Computed values

Formula & Symmetry & Case & Method & Result \\
\hline
Hf2Zr2C2SeS & P-6m2 & 1 + 1 superlattice & N12 & volume per atom 14.9 Å3/atom \\
CdHgSTe & #160 & - & mBEEF & volume per atom 30.7 Å3/atom \\
Pd₃Pt₂Co₂Fe & #129 & 2:2 superlattice & MACE-MPA-0 (machine-learned potential) & Hill-averaged shear modulus GH 79.41 GPa; Hill Young's modulus EH 210.1 GPa; polycrystalline Poisson's ratio ν (Hill average) 0.323; longitudinal sound speed in the polycrystalline material 4.837 km/s; polycrystalline shear wave velocity 2.473 km/s; ΘD (elastic) 341.3 K \\
Ga₄Co₂Mg₂SrBa & #123 & 2:2 superlattice & DFT (PBEsol) & ρ_calc 5.392 g cm⁻³; mean distance to the closest neighbouring atom 2.525 angstrom; a 4.628 angstrom; unit cell dimension c 19.27 angstrom; average nearest-neighbor distance around Ba (CN = 12) 3.332 angstrom; average nearest-neighbor distance around Sr (CN = 12) 3.304 angstrom \\